First-principles data

We ran r²SCAN+D3(BJ) on Sb2OSTe (space group C2/m) and found that its bulk modulus B is 26 GPa.